Computed values

monoclinic ordered Ta0.5Nb0.5N (#12), under biaxial strain of -3% in the (001) plane | LDA | electronic density of states near the Fermi level (within about 0.2 eV) 0.182 states/eV per atom
L12 Ni3Fe (Pm-3m) | AM05 | electronic density of states near the Fermi level (within about 0.2 eV) 0.760 states/eV per atom | spin polarization ratio near the Fermi energy -57.42 % | maximum atom-resolved spin moment 2.793 Bohr magnetons [measured: ordered moment = 2.97 μB (Cu3Au type (L1_2), for Fe, 298 K, neutron diffraction and magnetization)]